| Crystal | Space group | System | Method | Remark | Substitution energy [eV] |
|---|---|---|---|---|---|
| In2Ga2SSe3 | No. 156 | P-for-S substitution (P(S)), 1/4 substitution | PET-OMat-S+D3(BJ) (machine-learned potential) | - | 1.31 |
| 6H-SiC | P63mc | Bi substituting for Si (site 1 of 3), 1 in 24 | RPBE | doubtful: it includes the strain energy of another functional's geometry | 6.77 |